Simulation summary

Au3Ag in Fmmm by r²SCAN+SOC → atomic volume 17.3 Å^3/atom
trigonal N6 Ti4 V1 Zr1 in No. 156 by r²SCAN → D(E) averaged from about 0.4 eV below to about 0.4 eV above EF 0.472 states/eV per atom
LiAg5In2Al4Se12 in I-4 by HSE → formation enthalpy -0.77 eV atom⁻¹
CsLi2CeCl6 in R-3 by r²SCAN → formation enthalpy -2.35 eV atom⁻¹
monoclinic Cl1 H1 I1 K1 in No. 6, at 2 GPa by r²SCAN → atomic volume 27.5 Å^3/atom
orthorhombic Ag1 Mo3 Nb1 Ta1 in No. 35 by GGA-PBEsol → D(E) averaged from about 0.2 eV below to about 0.2 eV above EF 0.765 states/eV per atom, VRH shear modulus G 47.34 GPa, Young's modulus (Voigt–Reuss–Hill average) 132.3 GPa, unscreened plasma energy averaged over polarisation directions 6.079 eV, direction-averaged resistivity scaling figure of merit (ρ0λ) 7.811 10⁻¹⁶ Ω m², isotropic Poisson ratio (VRH) 0.397
rhombohedral Al5 As4 In2 Sb3 in No. 160 by MACE-MPA-0 (machine-learned potential) → elastic tensor component C44 19.71 GPa, isotropic Poisson ratio (VRH) 0.316, empirical Vickers hardness estimate 3.448 GPa, longitudinal sound velocity vl (polycrystalline) 4.375 km/s, aggregate shear-wave velocity VS 2.268 km/s, Debye temperature from elastic constants 250.4 K
cubic Ba2 Nb1 O6 Sn1 in No. 225 by N12-SX → calculated electronic band gap 0.00 eV
trigonal Al1 Na1 S2 in No. 164 by LMBJ → me* 0.55 m₀
monoclinic Ca2 Hf3 O8 in No. 12, under +2.25% shear between [100] and [010] by HSE06+BSE → binding energy Eb of the lowest-energy direct exciton 0.798 eV, lowest optically allowed excitonic transition energy 5.234 eV, n at 589 nm including e–h interaction 2.011
rhombohedral Hf1 Mg1 N2 in No. 166, -0.5% strain applied along the [0001] axis by r²SCAN → atomic volume 11.1 Å^3/atom
cubic Pd1 Sn1 Zr1 in No. 216 by HSE → lowest ω_opt(Γ) (< 0 if imaginary) 177.6 cm⁻¹
monoclinic Ba1 Hf3 S8 Sr1 in No. 8 by HSE → cell parameter a 14.60 Å, lattice parameter b 7.618 Å, c lattice constant 6.521 Å, mass per unit volume 4.907 g/cm³, mean distance to the closest neighbouring atom 2.593 Å, lattice angle β of the conventional cell 108.4 degrees
orthorhombic Li2 Pb1 Se3 in No. 44 by DFT-LDA → atomic volume 24.8 Å^3/atom
tetragonal C1 Hf1 N1 Nb1 in No. 119 by r²SCAN+SOC → atomic volume 11.5 Å^3/atom
tetragonal Ag1 Al1 Cu1 S4 Sc1 in No. 82 by PET-OMAD-S (machine-learned potential) → bulk elastic modulus 76 GPa
tetragonal F2 O3 Sn1 Sr2 in No. 129 by HISS → calculated electronic band gap 4.49 eV
rhombohedral Ag1 Au1 Cl6 in No. 148, -1.5% (0001) biaxial strain by GGA-PBEsol → strain energy 0.720 meV atom⁻¹, average in-plane stress (tensile positive) -0.234 GPa
tetragonal Nb1 Pt4 V3 in No. 139, at the lattice parameters of Co4NbV3 by r²SCAN (remark: without LO-TO splitting) → highest-frequency Γ mode without LO–TO splitting 378 cm⁻¹
tetragonal Br1 Cl3 Li1 Na3 in No. 123 by GGA-PBEsol → bulk elastic modulus 26 GPa
monoclinic Cu2 Mg1 S1 Se1 Si1 Te2 in No. 8 by MACE-MPA-0 (machine-learned potential) → aggregate shear-wave velocity VS 2.017 km/s, Debye temperature from elastic constants 232.2 K
Cs2NaRhCl6 in Fm-3m by GGA-PBEsol → elastic tensor component C44 11.66 GPa, isotropic Poisson ratio (VRH) 0.268, longitudinal sound velocity vl (polycrystalline) 3.284 km/s, aggregate shear-wave velocity VS 1.849 km/s, Debye temperature from elastic constants 205.4 K
tetragonal Au1 In1 Pd2 in No. 123 by vdW-DF2 → formation enthalpy -0.29 eV atom⁻¹
tetragonal W1 Zr4 in No. 87 by PET-OMat-S (machine-learned potential) → lowest ω_opt(Γ) (< 0 if imaginary) 68.64 cm⁻¹